{"formula": "added K atom in a-Ga2O3", "case": "charge +1, Fermi level at mid-gap, mean over cells' lowest sites", "xc": "PBEsol on r2SCAN geometries", "remark": "not checked against measurements; a learned potential made the glass", "solution energy referenced to bulk K [eV]": -3.01, "solution energy with a gas-phase K atom as reference [eV]": -3.93}
{"formula": "rutile SnO2", "sg": "#136", "case": "Al(Sn), charge +1, spin 1, about C1 symmetry, nucleus: Sn with 6 O at 2.06 to 2.08 Å, 4.67 Å from the atom with the most spin", "xc": "r2SCAN on HSE06 geometries", "remark": "the isotropic part lacks core polarization", "Fermi contact term of the ¹¹⁹Sn hyperfine interaction [MHz]": 21.8, "anisotropic part (A∥ − a)/2 of the ¹¹⁹Sn hyperfine interaction [MHz]": -0.56}